Relaxed structures from a DFT study of SiH2F2 adsorbed on Si-terminated Mo5Si3(110)

They can include metastable forms and reference structures, such as a clean host or a free molecule. Learned potentials proposed many of the starting structures, and made any amorphous part.

A slab (F2H2Mo30Si25), relaxed in rev-vdW-DF2 with the first 21 atoms held:
59
Lattice="10.0396 0 0 -0.743 10.012 0 0 0 22.5" pbc="T T F"
Si 9.141 0.834 6
Si 7.344 2.503 6
Si 5.547 4.172 6
Si 3.75 5.84 6
Si 1.953 7.509 6
Si 0.156 9.178 6
Mo 6.842 0.161 7.01
Mo 1.4 1.508 7.01
Mo 3.248 3.498 7.01
Mo 7.846 4.845 7.01
Mo -0.346 6.835 7.01
Mo 4.251 8.183 7.01
Si 4.121 0.834 7.129
Si 0.527 4.172 7.129
Si 6.973 7.509 7.129
Mo 8.93 2.409 8.058
Mo 5.758 2.597 8.058
Mo 5.335 5.746 8.058
Mo 2.164 5.935 8.058
Mo 1.741 9.083 8.058
Mo 8.61 9.272 8.058
Mo 5.006 0.015 9.413
Si 7.468 0.84 9.376
Si 0.784 0.85 9.396
Si 3.865 4.155 9.397
Si 7.221 4.166 9.376
Mo -0.357 4.991 9.414
Mo 7.854 6.687 9.424
Si 0.276 7.512 9.373
Si 3.63 7.505 9.373
Mo 6.092 8.331 9.425
Mo 3.231 1.653 9.466
Mo 1.418 3.353 9.466
Mo 8.968 2.396 10.742
Mo 5.72 2.61 10.742
Mo 5.337 5.746 10.713
Mo 2.165 5.915 10.732
Mo 1.742 9.102 10.731
Mo 8.61 9.271 10.713
Mo 6.812 0.156 11.717
Mo 7.876 4.848 11.716
Mo -0.355 6.793 11.712
Mo 4.263 8.225 11.711
Si 4.15 0.818 11.806
Si 0.499 4.187 11.805
Si 6.973 7.508 11.827
Mo 1.38 1.434 11.951
Mo 3.269 3.571 11.951
Si 7.344 2.502 12.727
Si 1.954 7.509 12.726
Si 9.066 0.791 12.796
Si 5.621 4.214 12.796
Si 3.814 5.944 12.772
Si 0.092 9.075 12.771
H 1.57 1.041 13.68
H 3.081 3.958 13.684
Si 2.317 2.504 14.029
F 3.374 1.825 15.034
F 1.25 3.182 15.024

A slab (F2H2Mo30Si25), relaxed in rev-vdW-DF2 with the first 21 atoms held:
59
Lattice="10.0396 0 0 -0.743 10.012 0 0 0 22.5" pbc="T T F"
Si 9.141 0.834 6
Si 7.344 2.503 6
Si 5.547 4.172 6
Si 3.75 5.84 6
Si 1.953 7.509 6
Si 0.156 9.178 6
Mo 6.842 0.161 7.01
Mo 1.4 1.508 7.01
Mo 3.248 3.498 7.01
Mo 7.846 4.845 7.01
Mo -0.346 6.835 7.01
Mo 4.251 8.183 7.01
Si 4.121 0.834 7.129
Si 0.527 4.172 7.129
Si 6.973 7.509 7.129
Mo 8.93 2.409 8.058
Mo 5.758 2.597 8.058
Mo 5.335 5.746 8.058
Mo 2.164 5.935 8.058
Mo 1.741 9.083 8.058
Mo 8.61 9.272 8.058
Mo 5.001 0.013 9.424
Si 0.771 0.834 9.377
Si 7.467 0.829 9.38
Mo 3.235 1.652 9.448
Mo 1.409 3.349 9.447
Si 3.857 4.156 9.401
Si 7.219 4.171 9.377
Mo -0.357 4.991 9.418
Mo 7.849 6.684 9.43
Si 0.275 7.51 9.379
Si 3.623 7.511 9.376
Mo 6.084 8.323 9.432
Mo 8.942 2.42 10.739
Mo 5.741 2.593 10.725
Mo 5.328 5.74 10.726
Mo 2.164 5.92 10.721
Mo 1.752 9.102 10.742
Mo 8.584 9.241 10.718
Mo 6.82 0.15 11.735
Mo 1.345 1.448 11.743
Mo 7.876 4.854 11.728
Mo -0.36 6.814 11.731
Mo 4.262 8.21 11.729
Si 4.13 0.833 11.815
Si 0.532 4.178 11.804
Si 6.965 7.5 11.842
Mo 3.233 3.503 11.989
Si 7.332 2.492 12.747
Si 1.942 7.485 12.743
Si 9.114 0.804 12.765
Si 5.602 4.18 12.757
Si 3.761 5.893 12.758
Si 0.133 9.153 12.778
H 3.326 2.7 13.54
Si 2.225 3.804 14.368
H 1.311 4.98 14.527
F 1.322 2.536 14.837
F 3.31 3.977 15.551
